{"formula": "MnAsO4·H2O", "sg": "C2/c", "xc": "r²SCAN+U", "hydrostatic pressure coefficient of the energy gap [meV/GPa]": -17.9, "theoretical ∂Eg/∂(ln V) [eV]": 1.04, "theoretical volume deformation potential of the minimum direct band gap [eV]": 0.88, "d ln M/d ln V": 0.12, "bulk modulus under hydrostatic loading [GPa]": 57.9}
{"formula": "Sn3(PO4)2", "sg": "P21/c", "xc": "DFT-r2SCAN", "hydrostatic pressure coefficient of the energy gap [meV/GPa]": -200, "theoretical ∂Eg/∂(ln V) [eV]": 2.94, "theoretical volume deformation potential of the minimum direct band gap [eV]": 3.13, "bulk modulus under hydrostatic loading [GPa]": 14.7}
{"formula": "lead(II) oxide", "sg": "I4/m", "xc": "r²SCAN+rVV10", "hydrostatic pressure coefficient of the energy gap [meV/GPa]": -138, "theoretical ∂Eg/∂(ln V) [eV]": 2.77, "theoretical volume deformation potential of the minimum direct band gap [eV]": 3.79, "bulk modulus under hydrostatic loading [GPa]": 20.0, "experiment": "PbO (phase not stated): bulk modulus = 23.1 GPa"}
{"formula": "CdAs", "sg": "Pbca", "xc": "DFT-r2SCAN", "hydrostatic pressure coefficient of the energy gap [meV/GPa]": 18.7, "theoretical ∂Eg/∂(ln V) [eV]": -1.09, "theoretical volume deformation potential of the minimum direct band gap [eV]": -2.26, "bulk modulus under hydrostatic loading [GPa]": 58.2}
{"formula": "Ba3Bi2O6", "sg": "I4/mmm", "xc": "DFT-r2SCAN", "hydrostatic pressure coefficient of the energy gap [meV/GPa]": -31.2, "theoretical ∂Eg/∂(ln V) [eV]": 2.43, "theoretical volume deformation potential of the minimum direct band gap [eV]": 0.26, "bulk modulus under hydrostatic loading [GPa]": 77.7}
{"formula": "Na4Al3Ge3O12Br sodalite", "xc": "DFT-r2SCAN", "hydrostatic pressure coefficient of the energy gap [meV/GPa]": 82.4, "theoretical ∂Eg/∂(ln V) [eV]": -4.67, "theoretical volume deformation potential of the minimum direct band gap [eV]": -4.67, "bulk modulus under hydrostatic loading [GPa]": 56.7}
{"formula": "C14H32I4P2Se2", "sg": "P-1", "xc": "r²SCAN+rVV10", "hydrostatic pressure coefficient of the energy gap [meV/GPa]": -115, "theoretical ∂Eg/∂(ln V) [eV]": 1.19, "theoretical volume deformation potential of the minimum direct band gap [eV]": 1.13, "bulk modulus under hydrostatic loading [GPa]": 10.3}
{"formula": "RbVO2(SeO4)·3H2O", "sg": "P21", "xc": "DFT-r2SCAN", "hydrostatic pressure coefficient of the energy gap [meV/GPa]": -1.8, "theoretical ∂Eg/∂(ln V) [eV]": 0.05, "theoretical volume deformation potential of the minimum direct band gap [eV]": -0.09, "bulk modulus under hydrostatic loading [GPa]": 28.2}
{"formula": "Mg3NiO4", "sg": "Cmmm", "xc": "r²SCAN+U", "hydrostatic pressure coefficient of the energy gap [meV/GPa]": 6.8, "theoretical ∂Eg/∂(ln V) [eV]": -1.21, "theoretical volume deformation potential of the minimum direct band gap [eV]": -1.24, "d ln M/d ln V": -0.01, "bulk modulus under hydrostatic loading [GPa]": 178}
{"formula": "1212-type TlBa2PrCu2O7", "xc": "DFT-r2SCAN", "remark": "4f levels left out; 4f moments left out", "hydrostatic pressure coefficient of the energy gap [meV/GPa]": 1.8, "theoretical ∂Eg/∂(ln V) [eV]": -0.19, "theoretical volume deformation potential of the minimum direct band gap [eV]": -2.84, "d ln M/d ln V": 0.09, "bulk modulus under hydrostatic loading [GPa]": 111}
{"formula": "Tl2MnGeTe4", "sg": "I-42m", "xc": "r²SCAN+rVV10", "hydrostatic pressure coefficient of the energy gap [meV/GPa]": -160, "theoretical ∂Eg/∂(ln V) [eV]": 4.38, "theoretical volume deformation potential of the minimum direct band gap [eV]": 4.18, "d ln M/d ln V": 0.08, "bulk modulus under hydrostatic loading [GPa]": 27.3}
{"formula": "C12H12CuN2O6", "sg": "Cc", "xc": "r²SCAN+rVV10", "hydrostatic pressure coefficient of the energy gap [meV/GPa]": -3.3, "theoretical ∂Eg/∂(ln V) [eV]": 0.07, "theoretical volume deformation potential of the minimum direct band gap [eV]": -0.12, "bulk modulus under hydrostatic loading [GPa]": 22.5}
{"formula": "PbGaO(BO3)", "sg": "Pnma", "xc": "DFT-r2SCAN", "hydrostatic pressure coefficient of the energy gap [meV/GPa]": -86.8, "theoretical ∂Eg/∂(ln V) [eV]": 5.78, "theoretical volume deformation potential of the minimum direct band gap [eV]": 5.66, "bulk modulus under hydrostatic loading [GPa]": 66.5}
{"formula": "AgTaP2O6(P2O7)", "sg": "P212121", "xc": "DFT-r2SCAN", "hydrostatic pressure coefficient of the energy gap [meV/GPa]": 7.3, "theoretical ∂Eg/∂(ln V) [eV]": -0.24, "bulk modulus under hydrostatic loading [GPa]": 33.1}
{"formula": "Ca2Al2Sn2O9", "sg": "Pbcn", "xc": "DFT-r2SCAN", "hydrostatic pressure coefficient of the energy gap [meV/GPa]": 51.0, "theoretical ∂Eg/∂(ln V) [eV]": -6.69, "theoretical volume deformation potential of the minimum direct band gap [eV]": -6.78, "bulk modulus under hydrostatic loading [GPa]": 131}
{"formula": "MgFeRhO4", "sg": "P4122", "xc": "r²SCAN+U", "hydrostatic pressure coefficient of the energy gap [meV/GPa]": 4.3, "theoretical ∂Eg/∂(ln V) [eV]": -0.83, "theoretical volume deformation potential of the minimum direct band gap [eV]": -0.83, "d ln M/d ln V": 0.06, "bulk modulus under hydrostatic loading [GPa]": 194}
{"formula": "SrV4O9", "sg": "P4/n", "xc": "r²SCAN+U", "hydrostatic pressure coefficient of the energy gap [meV/GPa]": -9.2, "theoretical ∂Eg/∂(ln V) [eV]": 0.33, "theoretical volume deformation potential of the minimum direct band gap [eV]": 0.33, "d ln M/d ln V": 0.11, "bulk modulus under hydrostatic loading [GPa]": 35.8}
{"formula": "CoFeRh4S8", "sg": "F-43m", "xc": "DFT-r2SCAN", "hydrostatic pressure coefficient of the energy gap [meV/GPa]": -15.8, "theoretical ∂Eg/∂(ln V) [eV]": 1.67, "theoretical volume deformation potential of the minimum direct band gap [eV]": 1.60, "d ln M/d ln V": 0.70, "bulk modulus under hydrostatic loading [GPa]": 106}
{"formula": "Ni(BrO4)2·6H2O", "sg": "P-3", "xc": "r²SCAN+rVV10", "hydrostatic pressure coefficient of the energy gap [meV/GPa]": -59.4, "theoretical ∂Eg/∂(ln V) [eV]": 1.49, "theoretical volume deformation potential of the minimum direct band gap [eV]": 1.50, "d ln M/d ln V": -0.01, "bulk modulus under hydrostatic loading [GPa]": 25.1}
{"formula": "AgZn2GaTe4", "sg": "I-42m", "xc": "r²SCAN+rVV10", "hydrostatic pressure coefficient of the energy gap [meV/GPa]": 88.7, "theoretical ∂Eg/∂(ln V) [eV]": -4.53, "theoretical volume deformation potential of the minimum direct band gap [eV]": -4.53, "bulk modulus under hydrostatic loading [GPa]": 51.1}
{"formula": "Ag2CdGeTe4", "sg": "I-42m", "xc": "r²SCAN+rVV10", "hydrostatic pressure coefficient of the energy gap [meV/GPa]": 42.6, "theoretical ∂Eg/∂(ln V) [eV]": -1.98, "theoretical volume deformation potential of the minimum direct band gap [eV]": -1.98, "bulk modulus under hydrostatic loading [GPa]": 46.5}
{"formula": "CaGa2I8", "sg": "C2/m", "xc": "r²SCAN+rVV10", "hydrostatic pressure coefficient of the energy gap [meV/GPa]": -206, "theoretical ∂Eg/∂(ln V) [eV]": 1.71, "theoretical volume deformation potential of the minimum direct band gap [eV]": 1.41, "bulk modulus under hydrostatic loading [GPa]": 8.3}
{"formula": "Ba2Ca2Sb2Se", "sg": "I4/mmm", "xc": "r²SCAN+rVV10", "hydrostatic pressure coefficient of the energy gap [meV/GPa]": -50.2, "theoretical ∂Eg/∂(ln V) [eV]": 1.84, "theoretical volume deformation potential of the minimum direct band gap [eV]": 1.73, "bulk modulus under hydrostatic loading [GPa]": 36.6}
{"formula": "CH7F5N6O2S", "sg": "P-1", "xc": "r²SCAN+rVV10", "hydrostatic pressure coefficient of the energy gap [meV/GPa]": -168, "theoretical ∂Eg/∂(ln V) [eV]": 2.82, "theoretical volume deformation potential of the minimum direct band gap [eV]": 2.70, "bulk modulus under hydrostatic loading [GPa]": 16.7}